With BEEF-vdW on rev-vdW-DF2 geometries, we obtain for an ordered monolayer of the carboxylic acid C19H38O2 (R-COOH → RCOO* + H*, R = octadecyl, H* on a surface anion) on bare (001) surface of the monoclinic polymorph of ZrO2 (remark: not checked against measurements; the surface may rebuild to a lower form; a small difference, which magnifies errors; at one density or more, includes a rearrangement of the surface) a reaction energy per additional molecule as coverage goes from 2.48 to 3.73 nm⁻² (negative if favourable) of -2.6 eV.

Calculations on an ordered monolayer of the phosphonic acid C12H11O3P (R-PO(OH)2 → RPO3H* + ½ H2, R = biphenyl-4-yl) on bare Pt(111) with optB88-vdW on rev-vdW-DF2 geometries (remark: not checked against measurements; a small difference, which magnifies errors; at one density or more, includes a rearrangement of the surface) yield a reaction energy per additional molecule as coverage goes from 4.28 to 5.00 nm⁻² (negative if favourable) of -1.7 eV.

Calculations on an ordered monolayer of the thiol C12H10S (R-SH → RS* + H*, R = biphenyl-4-yl, H* on a surface anion) on bare rutile SnO2(110) with rev-vdW-DF2 (remark: not checked against measurements; sensitive to the slab's thickness; a small difference, which magnifies errors) yield a reaction energy per additional molecule as coverage goes from 2.33 to 3.11 nm⁻² (negative if favourable) of -1.5 eV and a reaction energy per additional molecule as coverage goes from 3.11 to 4.66 nm⁻² (negative if favourable) of -1.1 eV.

With BEEF-vdW on rev-vdW-DF2 geometries, we obtain for an ordered monolayer of the carboxylic acid C19H38O2 (R-COOH → RCOO* + H*, R = octadecyl, H* on a surface anion) on bare tetragonal SrTiO3(001), SrO-ended (remark: not checked against measurements; a small difference, which magnifies errors) a reaction energy per additional molecule as coverage goes from 3.30 to 4.95 nm⁻² (negative if favourable) of -2.3 eV.

With rev-vdW-DF2, we obtain for an ordered monolayer of the thiol C12H10S (R-SH → RS* + ½ H2, R = biphenyl-4-yl) on adsorbate-free Ta(110) surface (remark: not checked against measurements; a small difference, which magnifies errors) a reaction energy per additional molecule as coverage goes from 4.35 to 5.21 nm⁻² (negative if favourable) of -1.8 eV.

With r2SCAN+rVV10 on rev-vdW-DF2 geometries, we obtain for an ordered monolayer of the phosphonic acid C4H11O3P (R-PO(OH)2 → RPO3H* + H*, R = butyl, H* on a surface anion) on bare MgO(100) (remark: not checked against measurements; a small difference, which magnifies errors) a reaction energy per additional molecule as coverage goes from 3.25 to 3.79 nm⁻² (negative if favourable) of -2.3 eV.

Calculations on an ordered monolayer of the amine C4H11N (R-NH2 → RNH2*, R = butyl) on bare Cu(110) with optB88-vdW on rev-vdW-DF2 geometries (remark: not checked against measurements; a thicker slab binds a little more weakly; a small difference, which magnifies errors) yield a reaction energy per additional molecule as coverage goes from 3.72 to 4.46 nm⁻² (negative if favourable) of -0.7 eV and a reaction energy per additional molecule as coverage goes from 4.46 to 5.58 nm⁻² (negative if favourable) of -1.0 eV.

Calculations on an ordered monolayer of the phosphonic acid C12H27O3P (R-PO(OH)2 → RPO3H* + ½ H2, R = dodecyl) on bare Ag(111) with optB88-vdW on rev-vdW-DF2 geometries (remark: not checked against measurements; a small difference, which magnifies errors) yield a reaction energy per additional molecule as coverage goes from 3.47 to 3.97 nm⁻² (negative if favourable) of -3.1 eV.

With BEEF-vdW on rev-vdW-DF2 geometries, we obtain for an ordered monolayer of the amine C12H27N (R-NH2 → RNH2*, R = dodecyl) on clean ZrN(100) (remark: not checked against measurements; a small difference, which magnifies errors) a reaction energy per additional molecule as coverage goes from 3.18 to 3.82 nm⁻² (negative if favourable) of -1.5 eV and a reaction energy per additional molecule as coverage goes from 3.82 to 4.77 nm⁻² (negative if favourable) of -1.8 eV.

Calculations on an ordered monolayer of the thiol C11H22S (R-SH → RS* + H*, R = undec-10-enyl, H* on a surface anion) on bare rutile TiO2(110) with optB88-vdW on rev-vdW-DF2 geometries (remark: not checked against measurements; sensitive to the slab's thickness; a small difference, which magnifies errors; at one density or more, not every molecule is bonded to the surface; at one density or more, protons moved, so the layer isn't quite the equation's product) yield a reaction energy per additional molecule as coverage goes from 3.49 to 5.23 nm⁻² (negative if favourable) of -1.4 eV.

With optB88-vdW on rev-vdW-DF2 geometries, we obtain for an ordered monolayer of the thiol C7H8S (R-SH → RS* + ½ H2, R = benzyl) on adsorbate-free Al(111) surface (remark: not checked against measurements; a thicker slab binds a little more weakly; a small difference, which magnifies errors) a reaction energy per additional molecule as coverage goes from 3.63 to 4.15 nm⁻² (negative if favourable) of -1.6 eV and a reaction energy per additional molecule as coverage goes from 4.15 to 4.84 nm⁻² (negative if favourable) of -1.7 eV.

With optB88-vdW on rev-vdW-DF2 geometries, we obtain for an ordered monolayer of the thiol C6H6S (R-SH → RS* + ½ H2, R = phenyl) on bare Ti(0001) (remark: not checked against measurements; r2SCAN+rVV10's magnetism here may be an artefact; a small difference, which magnifies errors; at one density or more, a ring has leant over, and binds through its carbons; at one density or more, a packing with broken molecules is lower, so the layer may not last; at one density or more, without spin, though the layer may be magnetic) a reaction energy per additional molecule as coverage goes from 3.37 to 3.85 nm⁻² (negative if favourable) of -6.9 eV.

With BEEF-vdW on rev-vdW-DF2 geometries, we obtain for an ordered monolayer of the amine C8H19N (R-NH2 → RNH2*, R = octyl) on clean RuO2(110) (remark: not checked against measurements; r2SCAN+rVV10's magnetism here may be an artefact; a small difference, which magnifies errors; at one density or more, without spin, though the layer may be magnetic) a reaction energy per additional molecule as coverage goes from 2.55 to 3.40 nm⁻² (negative if favourable) of -1.1 eV and a reaction energy per additional molecule as coverage goes from 3.40 to 5.10 nm⁻² (negative if favourable) of -0.3 eV.

With BEEF-vdW on rev-vdW-DF2 geometries, we obtain for an ordered monolayer of the alcohol C10H5F17O (R-OH → RO* + ½ H2, R = 1H,1H,2H,2H-perfluorodecyl) on adsorbate-free Rh(111) surface (remark: not checked against measurements; a small difference, which magnifies errors) a reaction energy per additional molecule as coverage goes from 2.30 to 2.68 nm⁻² (negative if favourable) of -2.0 eV and a reaction energy per additional molecule as coverage goes from 2.68 to 3.22 nm⁻² (negative if favourable) of -0.5 eV.

Calculations on an ordered monolayer of the phosphonic acid C6H6F9O3P (R-PO(OH)2 → RPO3H* + H*, R = 1H,1H,2H,2H-perfluorohexyl, H* on a surface anion) on bare monoclinic HfO2(001) with rev-vdW-DF2 (remark: not checked against measurements; the surface may rebuild to a lower form; a small difference, which magnifies errors; at one density or more, protons moved, so the layer isn't quite the equation's product; at one density or more, includes a rearrangement of the surface) yield a reaction energy per additional molecule as coverage goes from 1.90 to 2.53 nm⁻² (negative if favourable) of -2.8 eV and a reaction energy per additional molecule as coverage goes from 2.53 to 3.79 nm⁻² (negative if favourable) of -3.2 eV.

Calculations on an ordered monolayer of the carboxylic acid C19H38O2 (R-COOH → RCOO* + H*, R = octadecyl, H* on a surface anion) on bare α-Al2O3(0001) with BEEF-vdW on rev-vdW-DF2 geometries (remark: not checked against measurements; a small difference, which magnifies errors) yield a reaction energy per additional molecule as coverage goes from 2.56 to 3.41 nm⁻² (negative if favourable) of -3.5 eV.

With rev-vdW-DF2, we obtain for an ordered monolayer of the phosphonic acid C6H2F5O3P (R-PO(OH)2 → RPO3H* + ½ H2, R = pentafluorophenyl) on adsorbate-free Ru(0001) surface (remark: not checked against measurements; a small difference, which magnifies errors) a reaction energy per additional molecule as coverage goes from 2.65 to 3.17 nm⁻² (negative if favourable) of -3.4 eV and a reaction energy per additional molecule as coverage goes from 3.17 to 3.97 nm⁻² (negative if favourable) of -2.8 eV.

Calculations on an ordered monolayer of the amine C12H27N (R-NH2 → RNH2*, R = dodecyl) on adsorbate-free hexagonal-phase La2O3(0001) with rev-vdW-DF2 (remark: not checked against measurements; a small difference, which magnifies errors) yield a reaction energy per additional molecule as coverage goes from 2.99 to 3.74 nm⁻² (negative if favourable) of -1.8 eV and a reaction energy per additional molecule as coverage goes from 3.74 to 4.99 nm⁻² (negative if favourable) of -0.1 eV.

With optB88-vdW on rev-vdW-DF2 geometries, we obtain for an ordered monolayer of the sulfonic acid C18H38O3S (R-SO3H → RSO3* + ½ H2, R = octadecyl) on adsorbate-free Ir(111) surface (remark: not checked against measurements; a thicker slab probably binds a little more strongly; a small difference, which magnifies errors) a reaction energy per additional molecule as coverage goes from 3.93 to 4.49 nm⁻² (negative if favourable) of -3.0 eV and a reaction energy per additional molecule as coverage goes from 4.49 to 5.24 nm⁻² (negative if favourable) of -1.0 eV.

Calculations on an ordered monolayer of the thiol C2H6S (R-SH → RS* + H*, R = ethyl, H* on a surface anion) on uncoated wurtzite-phase ZnO (10-10) with optB88-vdW on rev-vdW-DF2 geometries (remark: not checked against measurements; a small difference, which magnifies errors) yield a reaction energy per additional molecule as coverage goes from 2.98 to 3.98 nm⁻² (negative if favourable) of -1.9 eV and a reaction energy per additional molecule as coverage goes from 3.98 to 4.47 nm⁻² (negative if favourable) of -1.5 eV.

Calculations on an ordered monolayer of the amine C4H11N (R-NH2 → RNH2*, R = butyl) on clean TiN(100) with BEEF-vdW on rev-vdW-DF2 geometries (remark: not checked against measurements; a small difference, which magnifies errors) yield a reaction energy per additional molecule as coverage goes from 3.20 to 3.74 nm⁻² (negative if favourable) of -0.2 eV and a reaction energy per additional molecule as coverage goes from 3.74 to 4.48 nm⁻² (negative if favourable) of -0.3 eV.

Calculations on an ordered monolayer of the carboxylic acid C19H38O2 (R-COOH → RCOO* + ½ H2, R = octadecyl) on adsorbate-free Pd(111) surface with rev-vdW-DF2 (remark: not checked against measurements; r2SCAN+rVV10's magnetism here may be an artefact; a small difference, which magnifies errors) yield a reaction energy per additional molecule as coverage goes from 3.81 to 4.36 nm⁻² (negative if favourable) of -1.8 eV and a reaction energy per additional molecule as coverage goes from 4.36 to 5.09 nm⁻² (negative if favourable) of -0.7 eV.

Calculations on an ordered monolayer of the alcohol C8H18O (R-OH → RO* + H*, R = octyl, H* on a surface anion) on adsorbate-free β-phase Ga2O3(010) with optB88-vdW on rev-vdW-DF2 geometries (remark: not checked against measurements; the uncoated surface has a lower, rebuilt form; a small difference, which magnifies errors; at one density or more, includes a rearrangement of the surface) yield a reaction energy per additional molecule as coverage goes from 1.46 to 2.91 nm⁻² (negative if favourable) of -2.2 eV and a reaction energy per additional molecule as coverage goes from 2.91 to 4.37 nm⁻² (negative if favourable) of -2.5 eV.

With rev-vdW-DF2, we obtain for an ordered monolayer of the carboxylic acid C12H22O2 (R-COOH → RCOO* + ½ H2, R = undec-10-enyl) on clean RuAl(110) (remark: not checked against measurements; r2SCAN+rVV10's magnetism here may be an artefact; a small difference, which magnifies errors) a reaction energy per additional molecule as coverage goes from 3.19 to 3.99 nm⁻² (negative if favourable) of -2.6 eV and a reaction energy per additional molecule as coverage goes from 3.99 to 5.32 nm⁻² (negative if favourable) of -2.3 eV.

Calculations on an ordered monolayer of the phosphonic acid C8H19O3P (R-PO(OH)2 → RPO3H* + H*, R = octyl, H* on a surface anion) on bare rutile GeO2(110) with BEEF-vdW on rev-vdW-DF2 geometries (remark: not checked against measurements; sensitive to the slab's thickness; a small difference, which magnifies errors; at one density or more, a proton has passed between the heads, so the equation gives their average form) yield a reaction energy per additional molecule as coverage goes from 2.80 to 3.74 nm⁻² (negative if favourable) of -0.8 eV.